Si₀.₅Ge₀.₅ biaxially strained to match the underlying Si(001) substrate, Ge atom (bonded to 1 Si at 2.40 Å and 2 Ge at 2.44 to 2.59 Å; 2.1 Å from the defect's centre; 2.1 Å into the Si0.5Ge0.5 from the interface) at a Si vacancy (charge 0; 0.7 Å into the Si0.5Ge0.5 from the interface) in a stack by r²SCAN ΔSCF on HSE06 geometries (remark: atoms' shifts narrowly missed their lab check; one small model of the interface) -> Ge 2p BE shift (reference: mean line position inside defect-free Si₀.₅Ge₀.₅) -0.19 eV